Computed values

gaseous Pd(acac)⁺, singlet, cation of: (acetylacetonato)palladium by ωB97X-D3(BJ) -> center-to-ligand Pd-O separation 1.896 Å, θ(O–Pd–O) 97 degrees
gaseous Pd(dmae)2, dmae: 2-dimethylaminoethoxo by PBE0-D3(BJ) -> interatomic distance between the central palladium atom and the oxygen atom of the ligand 1.988 Å, interatomic distance between the central palladium atom and the nitrogen atom of the ligand 2.057 Å, intrinsic atomic orbital partial charge on the central palladium 0.73 e, atoms-in-molecules (AIM) charge of the central Pd atom 0.80 e